{"formula": "Sc4C2SbS", "sg": "P-6m2", "xc": "r2SCAN meta-GGA", "mean Bader atomic volume of scandium [Å³]": 10.2, "mean Bader atomic volume of carbon [Å³]": 18.4, "mean Bader atomic volume of antimony [Å³]": 32.4, "mean Bader atomic volume of sulfur [Å³]": 23.4}
{"formula": "trigonal ScInSnI6", "sg": "P312", "xc": "r2SCAN+rVV10 shifted to the HSE06 gap", "RI (long-wavelength limit)": 2.40, "electronic contribution to the dielectric constant": 5.77, "index of refraction n for 589 nm light": 2.69, "birefringence in the long-wavelength limit": 0.085, "birefringence at a wavelength of 589 nm": 0.169, "direct absorption onset at α = 1 μm⁻¹ [eV]": 2.53}
{"formula": "orthorhombic Ce3Pt3In2Sn", "sg": "Amm2", "xc": "r2SCAN meta-GGA", "mean Bader atomic volume of cerium [Å³]": 20.7, "mean Bader atomic volume of platinum [Å³]": 26.7, "mean Bader atomic volume of indium [Å³]": 21.3, "mean Bader atomic volume of tin [Å³]": 23.1}
{"formula": "RaCeCl4", "sg": "C2/c", "xc": "r2SCAN+U", "mean Bader atomic volume of radium [Å³]": 30.9, "mean Bader atomic volume of cerium [Å³]": 21.7, "mean Bader atomic volume of chlorine [Å³]": 32.1}
{"formula": "trigonal CaBePH", "sg": "P3m1", "xc": "r2SCAN shifted to the HSE06 gap", "RI (long-wavelength limit)": 2.72, "electronic contribution to the dielectric constant": 7.40, "index of refraction n for 589 nm light": 2.94, "birefringence in the long-wavelength limit": 0.077, "birefringence at a wavelength of 589 nm": 0.073, "direct absorption onset at α = 1 μm⁻¹ [eV]": 3.12}
{"formula": "SrIr2Al5", "sg": "Immm", "xc": "r2SCAN meta-GGA", "DOS at EF [per eV per atom]": 0.41}
{"formula": "monoclinic Sr2LaYS4", "sg": "P2/m", "xc": "r2SCAN+rVV10", "shear modulus [GPa]": 44.4, "Young's modulus [GPa]": 111, "ν": 0.25, "calculated density [g/cc]": 4.45, "bulk modulus B [GPa]": 72.6, "Ranganathan–Ostoja-Starzewski anisotropy index": 1.2}
{"formula": "tetragonal DyRh2Ge2", "sg": "I4/mmm", "xc": "r2SCAN meta-GGA", "DOS at EF [per eV per atom]": 0.48}
{"formula": "ScCuZn3", "sg": "P21/m", "xc": "r2SCAN meta-GGA", "plasma frequency [eV]": 4.50, "square root of the mean-square Fermi velocity [×10⁵ m/s]": 5.63, "product of electrical resistivity ρ and carrier mean free path λ [×10⁻¹⁶ Ω m²]": 14.3, "minimum plasma frequency [eV]": 3.52, "largest principal plasma frequency [eV]": 5.16, "ρλ along the most favorable axis [×10⁻¹⁶ Ω m²]": 10.9}
{"formula": "trigonal CaTmInCl6", "sg": "P-31c", "xc": "r2SCAN+rVV10", "average electron effective mass [m0]": 1.40}
{"formula": "monoclinic LiCuZrSe3", "sg": "P21/m", "xc": "r2SCAN meta-GGA", "energy above hull (E_hull) [meV per atom]": 6, "crystal binding energy relative to isolated atoms [eV per atom]": 4.33, "calculated density [g/cc]": 5.25}
{"formula": "tetragonal CuAgAu2", "sg": "I4/mmm", "xc": "r2SCAN meta-GGA", "L*": 85, "CIELAB a*": 3, "CIE 1976 b* coordinate": 21, "CIELAB chroma": 21}